Lu4CSe3 (space group Cmmm) by r²SCAN → formation energy from the elements -1.6 eV atom⁻¹
K2AgRhCl6 (space group Fm-3m) by LDA (remark: doubtful: it includes the strain energy of another functional's geometry) → formation energy from the elements -1.4 eV atom⁻¹
NiAuAgIn2 (space group P3m1) by MS0 (remark: doubtful: it includes the strain energy of another functional's geometry) → formation energy from the elements -0.1 eV atom⁻¹
Sr6CTeCl6 (space group P4/mmm) by r2SCAN+rVV10 → formation energy from the elements -2.0 eV atom⁻¹